Relaxed structures from a DFT study of HNMe2 adsorbed on diamond(111), with one H on each top C atom

They can include metastable forms and reference structures, such as a clean host or a free molecule. Learned potentials proposed many of the starting structures, and made any amorphous part.

A slab (C98H39N), relaxed in r2SCAN+rVV10 with the first 48 atoms held:
138
Lattice="10.0616 0 0 -5.0308 8.7136 0 0 0 28" pbc="T T F"
H 1.258 0.726 5
H 3.773 0.726 5
H 6.288 0.726 5
H 8.804 0.726 5
H 0 2.905 5
H 2.515 2.905 5
H 5.031 2.905 5
H 7.546 2.905 5
H -1.258 5.083 5
H 1.258 5.083 5
H 3.773 5.083 5
H 6.288 5.083 5
H -2.515 7.261 5
H 0 7.261 5
H 2.515 7.261 5
H 5.031 7.261 5
C 1.258 0.726 6.101
C 3.773 0.726 6.101
C 6.288 0.726 6.101
C 8.804 0.726 6.101
C 0 2.905 6.101
C 2.515 2.905 6.101
C 5.031 2.905 6.101
C 7.546 2.905 6.101
C -1.258 5.083 6.101
C 1.258 5.083 6.101
C 3.773 5.083 6.101
C 6.288 5.083 6.101
C -2.515 7.261 6.101
C 0 7.261 6.101
C 2.515 7.261 6.101
C 5.031 7.261 6.101
C 0 0 6.615
C 2.515 0 6.615
C 5.031 0 6.615
C 7.546 0 6.615
C -1.258 2.178 6.615
C 1.258 2.178 6.615
C 3.773 2.178 6.615
C 6.288 2.178 6.615
C -2.515 4.357 6.615
C 0 4.357 6.615
C 2.515 4.357 6.615
C 5.031 4.357 6.615
C -3.773 6.535 6.615
C -1.258 6.535 6.615
C 1.258 6.535 6.615
C 3.773 6.535 6.615
C 0 0 8.155
C 2.515 0 8.155
C 5.031 0 8.155
C 7.546 0 8.155
C -1.258 2.178 8.155
C 1.258 2.178 8.155
C 3.773 2.178 8.155
C 6.288 2.178 8.155
C -2.515 4.357 8.156
C 0 4.357 8.155
C 2.515 4.357 8.155
C 5.031 4.357 8.155
C -3.773 6.535 8.156
C -1.258 6.535 8.155
C 1.258 6.535 8.155
C 3.773 6.535 8.155
C 0 1.452 8.668
C 2.515 1.452 8.668
C 5.031 1.452 8.668
C 7.546 1.452 8.668
C -1.258 3.631 8.668
C 1.258 3.63 8.667
C 3.773 3.631 8.668
C 6.288 3.63 8.668
C -2.515 5.809 8.668
C 0 5.809 8.668
C 2.515 5.809 8.668
C 5.031 5.809 8.668
C -3.773 7.987 8.668
C -1.258 7.987 8.668
C 1.258 7.987 8.668
C 3.773 7.987 8.668
C 0 1.452 10.216
C 2.516 1.452 10.215
C 5.032 1.452 10.215
C 7.545 1.452 10.215
C -1.258 3.631 10.216
C 1.258 3.631 10.215
C 3.773 3.631 10.215
C 6.288 3.63 10.216
C -2.515 5.809 10.216
C 0 5.81 10.215
C 2.515 5.81 10.215
C 5.031 5.809 10.216
C -3.773 7.987 10.216
C -1.257 7.987 10.215
C 1.258 7.987 10.213
C 3.772 7.987 10.215
C 1.258 0.726 10.702
C 3.773 0.726 10.701
C 6.288 0.725 10.703
C 8.803 0.726 10.702
C 0 2.905 10.702
C 2.515 2.904 10.702
C 5.031 2.904 10.702
C 7.546 2.904 10.702
C -1.257 5.083 10.702
C 1.258 5.083 10.701
C 3.772 5.083 10.702
C 6.289 5.083 10.702
C -2.515 7.261 10.702
C 0.001 7.262 10.703
C 2.515 7.261 10.704
C 5.03 7.261 10.702
H 1.258 0.726 11.807
H 3.774 0.727 11.805
H 6.29 0.714 11.806
H 8.801 0.724 11.807
H 0 2.905 11.807
H 2.515 2.905 11.807
H 5.031 2.903 11.807
H 7.546 2.903 11.807
H -1.257 5.083 11.807
H 1.259 5.083 11.805
H 3.772 5.084 11.807
H 6.289 5.083 11.807
H -2.514 7.261 11.807
H 0.012 7.267 11.805
H 2.504 7.267 11.806
H 5.029 7.261 11.807
H 0.255 5.989 13.972
H -0.829 8.248 13.986
N 1.206 7.835 14.148
H 1.994 5.9 14.249
H 5.22 0.947 14.262
C 1.086 6.438 14.524
C 0.044 8.614 14.535
H 2.04 8.232 14.562
H 0.895 6.281 15.599
H -0.192 8.559 15.61

A slab (C98H39N), relaxed in r2SCAN+rVV10 with the first 48 atoms held:
138
Lattice="10.0616 0 0 -5.0308 8.7136 0 0 0 28" pbc="T T F"
H 1.258 0.726 5
H 3.773 0.726 5
H 6.288 0.726 5
H 8.804 0.726 5
H 0 2.905 5
H 2.515 2.905 5
H 5.031 2.905 5
H 7.546 2.905 5
H -1.258 5.083 5
H 1.258 5.083 5
H 3.773 5.083 5
H 6.288 5.083 5
H -2.515 7.261 5
H 0 7.261 5
H 2.515 7.261 5
H 5.031 7.261 5
C 1.258 0.726 6.101
C 3.773 0.726 6.101
C 6.288 0.726 6.101
C 8.804 0.726 6.101
C 0 2.905 6.101
C 2.515 2.905 6.101
C 5.031 2.905 6.101
C 7.546 2.905 6.101
C -1.258 5.083 6.101
C 1.258 5.083 6.101
C 3.773 5.083 6.101
C 6.288 5.083 6.101
C -2.515 7.261 6.101
C 0 7.261 6.101
C 2.515 7.261 6.101
C 5.031 7.261 6.101
C 0 0 6.615
C 2.515 0 6.615
C 5.031 0 6.615
C 7.546 0 6.615
C -1.258 2.178 6.615
C 1.258 2.178 6.615
C 3.773 2.178 6.615
C 6.288 2.178 6.615
C -2.515 4.357 6.615
C 0 4.357 6.615
C 2.515 4.357 6.615
C 5.031 4.357 6.615
C -3.773 6.535 6.615
C -1.258 6.535 6.615
C 1.258 6.535 6.615
C 3.773 6.535 6.615
C 0 0 8.155
C 2.515 0 8.155
C 5.031 0 8.155
C 7.546 0 8.155
C -1.258 2.178 8.155
C 1.258 2.178 8.155
C 3.773 2.178 8.155
C 6.288 2.178 8.155
C -2.515 4.357 8.155
C 0 4.357 8.155
C 2.515 4.357 8.155
C 5.031 4.357 8.155
C -3.773 6.535 8.155
C -1.258 6.535 8.155
C 1.258 6.535 8.155
C 3.773 6.535 8.155
C 0 1.452 8.668
C 2.515 1.452 8.668
C 5.031 1.452 8.668
C 7.546 1.452 8.668
C -1.258 3.631 8.668
C 1.258 3.631 8.668
C 3.773 3.631 8.667
C 6.289 3.631 8.668
C -2.515 5.809 8.668
C 0 5.809 8.668
C 2.515 5.809 8.668
C 5.031 5.809 8.668
C -3.773 7.988 8.667
C -1.258 7.987 8.668
C 1.258 7.987 8.668
C 3.773 7.988 8.668
C 0 1.452 10.215
C 2.516 1.452 10.215
C 5.031 1.452 10.215
C 7.546 1.452 10.216
C -1.258 3.631 10.215
C 1.258 3.631 10.216
C 3.773 3.63 10.214
C 6.288 3.63 10.215
C -2.515 5.809 10.215
C 0 5.809 10.216
C 2.515 5.809 10.215
C 5.031 5.809 10.216
C -3.773 7.988 10.214
C -1.258 7.987 10.215
C 1.258 7.987 10.216
C 3.773 7.988 10.215
C 1.258 0.726 10.702
C 3.773 0.726 10.703
C 6.288 0.726 10.703
C 8.804 0.726 10.703
C 0 2.905 10.703
C 2.515 2.905 10.702
C 5.031 2.904 10.702
C 7.546 2.905 10.703
C -1.258 5.083 10.703
C 1.258 5.083 10.703
C 3.772 5.082 10.7
C 6.289 5.083 10.702
C -2.515 7.261 10.702
C 0 7.261 10.703
C 2.516 7.261 10.703
C 5.031 7.262 10.7
H 1.258 0.725 11.807
H 3.773 0.726 11.807
H 6.288 0.727 11.807
H 8.804 0.726 11.807
H -0.001 2.905 11.807
H 2.516 2.905 11.807
H 5.03 2.904 11.806
H 7.546 2.905 11.807
H -1.258 5.083 11.807
H 1.258 5.083 11.807
H 3.766 5.077 11.805
H 6.292 5.081 11.806
H -2.515 7.262 11.805
H -0.001 7.261 11.807
H 2.516 7.261 11.807
H 5.033 7.271 11.805
H 4.891 5.914 13.47
H 6.119 3.794 13.923
H -2.719 5.935 13.916
H 4.388 3.806 14.338
H -3.607 7.423 14.327
N 5.26 5.707 14.391
C 5.351 4.268 14.56
C -3.516 6.359 14.554
H 5.602 4.041 15.599
H -3.19 6.263 15.592

A slab (C98H39N), relaxed in r2SCAN+rVV10 with the first 48 atoms held:
138
Lattice="10.0616 0 0 -5.0308 8.7136 0 0 0 28" pbc="T T F"
H 1.258 0.726 5
H 3.773 0.726 5
H 6.288 0.726 5
H 8.804 0.726 5
H 0 2.905 5
H 2.515 2.905 5
H 5.031 2.905 5
H 7.546 2.905 5
H -1.258 5.083 5
H 1.258 5.083 5
H 3.773 5.083 5
H 6.288 5.083 5
H -2.515 7.261 5
H 0 7.261 5
H 2.515 7.261 5
H 5.031 7.261 5
C 1.258 0.726 6.101
C 3.773 0.726 6.101
C 6.288 0.726 6.101
C 8.804 0.726 6.101
C 0 2.905 6.101
C 2.515 2.905 6.101
C 5.031 2.905 6.101
C 7.546 2.905 6.101
C -1.258 5.083 6.101
C 1.258 5.083 6.101
C 3.773 5.083 6.101
C 6.288 5.083 6.101
C -2.515 7.261 6.101
C 0 7.261 6.101
C 2.515 7.261 6.101
C 5.031 7.261 6.101
C 0 0 6.615
C 2.515 0 6.615
C 5.031 0 6.615
C 7.546 0 6.615
C -1.258 2.178 6.615
C 1.258 2.178 6.615
C 3.773 2.178 6.615
C 6.288 2.178 6.615
C -2.515 4.357 6.615
C 0 4.357 6.615
C 2.515 4.357 6.615
C 5.031 4.357 6.615
C -3.773 6.535 6.615
C -1.258 6.535 6.615
C 1.258 6.535 6.615
C 3.773 6.535 6.615
C 0 0 8.155
C 2.515 0 8.155
C 5.031 0 8.155
C 7.546 0 8.155
C -1.258 2.178 8.155
C 1.257 2.178 8.155
C 3.773 2.178 8.155
C 6.288 2.178 8.155
C -2.515 4.357 8.155
C 0 4.357 8.155
C 2.515 4.357 8.155
C 5.031 4.357 8.155
C -3.773 6.535 8.156
C -1.258 6.535 8.155
C 1.258 6.535 8.155
C 3.773 6.535 8.155
C 0 1.452 8.668
C 2.515 1.452 8.668
C 5.031 1.452 8.668
C 7.546 1.452 8.668
C -1.258 3.63 8.667
C 1.258 3.631 8.668
C 3.773 3.631 8.668
C 6.288 3.631 8.668
C -2.516 5.809 8.668
C 0 5.809 8.667
C 2.515 5.809 8.668
C 5.031 5.809 8.668
C -3.773 7.987 8.668
C -1.258 7.987 8.667
C 1.258 7.987 8.668
C 3.773 7.987 8.668
C -0.001 1.452 10.215
C 2.515 1.452 10.216
C 5.032 1.452 10.215
C 7.546 1.452 10.214
C -1.258 3.63 10.215
C 1.258 3.631 10.216
C 3.773 3.631 10.215
C 6.289 3.63 10.215
C -2.516 5.809 10.215
C 0 5.809 10.215
C 2.515 5.81 10.215
C 5.03 5.809 10.216
C -3.774 7.987 10.216
C -1.258 7.987 10.215
C 1.258 7.987 10.214
C 3.772 7.988 10.214
C 1.257 0.726 10.702
C 3.773 0.726 10.702
C 6.289 0.726 10.703
C 8.803 0.726 10.704
C 0 2.904 10.702
C 2.515 2.904 10.702
C 5.031 2.904 10.702
C 7.546 2.904 10.701
C -1.257 5.083 10.702
C 1.258 5.083 10.701
C 3.773 5.083 10.702
C 6.288 5.083 10.702
C -2.515 7.261 10.702
C 0 7.261 10.701
C 2.515 7.261 10.704
C 5.03 7.262 10.702
H 1.256 0.726 11.807
H 3.774 0.726 11.807
H 6.297 0.72 11.806
H 8.795 0.719 11.806
H -0.001 2.904 11.807
H 2.515 2.905 11.807
H 5.031 2.904 11.807
H 7.547 2.903 11.805
H -1.257 5.083 11.807
H 1.257 5.084 11.807
H 3.772 5.083 11.807
H 6.289 5.082 11.807
H -2.515 7.261 11.807
H 0.001 7.261 11.805
H 2.516 7.272 11.806
H 5.027 7.264 11.807
H 6.643 1.901 14.012
H 0.381 8.434 13.994
N 2.438 8.709 14.176
H 8.383 1.873 14.299
H 1.303 6.954 14.263
C 1.223 8.005 14.546
C 7.439 1.394 14.565
H 3.239 8.252 14.595
H 7.252 1.555 15.64
H 0.981 8.064 15.62

A slab (C98H39N), relaxed in r2SCAN+rVV10 with the first 48 atoms held:
138
Lattice="10.0616 0 0 -5.0308 8.7136 0 0 0 28" pbc="T T F"
H 1.258 0.726 5
H 3.773 0.726 5
H 6.288 0.726 5
H 8.804 0.726 5
H 0 2.905 5
H 2.515 2.905 5
H 5.031 2.905 5
H 7.546 2.905 5
H -1.258 5.083 5
H 1.258 5.083 5
H 3.773 5.083 5
H 6.288 5.083 5
H -2.515 7.261 5
H 0 7.261 5
H 2.515 7.261 5
H 5.031 7.261 5
C 1.258 0.726 6.101
C 3.773 0.726 6.101
C 6.288 0.726 6.101
C 8.804 0.726 6.101
C 0 2.905 6.101
C 2.515 2.905 6.101
C 5.031 2.905 6.101
C 7.546 2.905 6.101
C -1.258 5.083 6.101
C 1.258 5.083 6.101
C 3.773 5.083 6.101
C 6.288 5.083 6.101
C -2.515 7.261 6.101
C 0 7.261 6.101
C 2.515 7.261 6.101
C 5.031 7.261 6.101
C 0 0 6.615
C 2.515 0 6.615
C 5.031 0 6.615
C 7.546 0 6.615
C -1.258 2.178 6.615
C 1.258 2.178 6.615
C 3.773 2.178 6.615
C 6.288 2.178 6.615
C -2.515 4.357 6.615
C 0 4.357 6.615
C 2.515 4.357 6.615
C 5.031 4.357 6.615
C -3.773 6.535 6.615
C -1.258 6.535 6.615
C 1.258 6.535 6.615
C 3.773 6.535 6.615
C 0 0 8.155
C 2.515 0 8.156
C 5.031 0 8.155
C 7.546 0 8.155
C -1.258 2.178 8.155
C 1.258 2.178 8.155
C 3.773 2.178 8.156
C 6.288 2.178 8.155
C -2.515 4.357 8.156
C 0 4.357 8.156
C 2.515 4.357 8.155
C 5.031 4.357 8.156
C -3.773 6.535 8.156
C -1.258 6.535 8.156
C 1.258 6.535 8.155
C 3.773 6.535 8.155
C 0 1.452 8.668
C 2.515 1.452 8.668
C 5.031 1.452 8.668
C 7.546 1.452 8.668
C -1.258 3.631 8.668
C 1.258 3.631 8.668
C 3.773 3.631 8.668
C 6.288 3.631 8.668
C -2.516 5.809 8.668
C 0 5.809 8.668
C 2.515 5.809 8.668
C 5.031 5.809 8.668
C -3.773 7.987 8.668
C -1.258 7.987 8.668
C 1.258 7.987 8.668
C 3.773 7.987 8.667
C -0.001 1.452 10.215
C 2.515 1.452 10.216
C 5.031 1.452 10.216
C 7.547 1.452 10.215
C -1.258 3.631 10.215
C 1.257 3.631 10.216
C 3.773 3.631 10.216
C 6.289 3.631 10.216
C -2.516 5.809 10.216
C 0 5.809 10.216
C 2.516 5.81 10.215
C 5.031 5.81 10.216
C -3.774 7.987 10.216
C -1.258 7.987 10.216
C 1.259 7.987 10.215
C 3.773 7.988 10.212
C 1.257 0.726 10.702
C 3.773 0.726 10.702
C 6.289 0.726 10.702
C 8.804 0.725 10.703
C 0 2.904 10.702
C 2.515 2.905 10.702
C 5.031 2.904 10.702
C 7.546 2.904 10.702
C -1.258 5.083 10.702
C 1.258 5.083 10.702
C 3.773 5.083 10.702
C 6.288 5.083 10.702
C -2.516 7.261 10.702
C 0 7.261 10.702
C 2.516 7.262 10.703
C 5.03 7.262 10.703
H 1.254 0.725 11.807
H 3.774 0.726 11.807
H 6.291 0.724 11.807
H 8.804 0.712 11.804
H -0.001 2.903 11.807
H 2.515 2.905 11.807
H 5.031 2.904 11.807
H 7.547 2.904 11.806
H -1.258 5.083 11.807
H 1.258 5.084 11.807
H 3.773 5.086 11.807
H 6.288 5.083 11.807
H -2.516 7.261 11.807
H 0.001 7.261 11.807
H 2.527 7.269 11.804
H 5.021 7.268 11.806
H 7.671 1.406 13.996
H 1.458 7.899 14.001
N 3.506 8.235 14.193
H -0.655 1.421 14.303
H 2.418 6.451 14.309
C 8.471 0.923 14.564
C 2.308 7.506 14.568
H 4.317 7.804 14.621
H 8.268 1.092 15.635
H 2.057 7.582 15.639
